First-principles data

[DFT-r2SCAN] TiSnF6 (space group P1): low-frequency dielectric constant = 20.5
[DFT-r2SCAN] tetragonal TlInSe2 (space group I4/mcm): formation enthalpy = -0.68 eV per atom
[an independent-particle absorption spectrum (r2SCAN, shifted to HSE06's gap)] GaAsHBr (space group P3m1): calculated optical absorption edge minus bandgap = 0.01 eV, birefringence Δn at 589 nm = 0.670, refractive index at a wavelength of 589 nm = 2.73
[DFT-r2SCAN] AlBAs₂ (space group I4̄2d): shear modulus G = 72 GPa, Young's modulus = 174 GPa
[DFT-HSE06] TaW2Re (space group Fm-3m): formation enthalpy = -0.12 eV per atom
[DFT-r2SCAN] Sc₃Zr₂N₅ (space group R3̄m): net magnetic moment μ = 0.00 μB/atom
[r2SCAN+rVV10] K₂MgTe₂ (space group Ibam): density = 3.22 g cm⁻³, E_compound − E_competing phases = -24 meV atom⁻¹, cohesive energy per atom = 2.97 eV per atom
[DFT-r2SCAN] α-aluminum sulfide: bulk elastic modulus = 36 GPa